Simulation summary

Calculations on a tellurium-for-sulfur substitution in tetragonal V5S4 in No. 87 (1 out of 12) with PET-OMat-S (machine-learned potential) yield a ΔE_sub of 2.0 eV.
Calculations on tetragonal AlIn4P4Sb in No. 82 with MACE-MPA-0 (machine-learned potential) yield a bulk modulus B0 of 68 GPa.
Calculations on a tungsten-for-hafnium substitution in cubic ordered Hf0.25Zr0.75C in No. 221 (1 out of 4) with PBEsol yield a cell parameter a of 4.633 Å, a mean distance between the dopant and its 6 nearest neighbours of 2.247 Å and a ΔV/V (per-atom volumes) of -1.407 %.
With PBE, we obtain for the (100) orthorhombic lanthanum monosilicide surface in No. 63 (11.5 Å slab) a density of states within about 0.2 eV of the Fermi energy of 0.877 states/eV per atom.
With PBEsol, we obtain for the (110) monoclinic NiPdSi2 surface in No. 11 (8.6 Å slab) a density of states within about 0.2 eV of the Fermi energy of 0.330 states/eV per atom.
Calculations on C40 TaSi2 in P6422 with r²SCAN (remark: doubtful: it includes the strain energy of another functional's geometry) yield a ΔEf of -0.5 eV atom⁻¹. Measurements on TaSi2 (P6422) find a formation enthalpy of -28.5 kcal/mol (hexagonal, 298 K).
Calculations on cubic ordered AlAs0.75P0.25 in No. 215 with GFN1-xTB (tight binding) yield a mean atomic volume of 22 Å^3/atom.
Calculations on a neutral selenium antisite on the tungsten site (site 1 of 3) in orthorhombic W3NbSe8 in No. 25 (24-site supercell) with r2SCAN+rVV10 yield a density of states within about 0.4 eV of the Fermi energy of 0.408 states/eV per atom.